Simulation summary

4H-SiC (space group P6₃mc) in which Cd replaces 2.78% of the Si atoms (1.3×10²¹ cm⁻³), periodic array of neutral dopants, site beside 4 C (hexagonal), at the undoped r2SCAN lattice, site symmetry 3m | r2SCAN (remark: not checked against measurements; another form is close in energy, and other methods may prefer it) | mean nearest-neighbour distance of cadmium: 2.153 Å | shortest bond length around Cd: 2.151 Å | largest distance from Cd to a nearest neighbor: 2.159 Å | Cd displacement from the substitutional site: 0.01 Å | spin magnetic moment per dopant atom: 1.89 Bohr magnetons | mean nearest-neighbour distance at the substitution site in the pristine host: 1.888 Å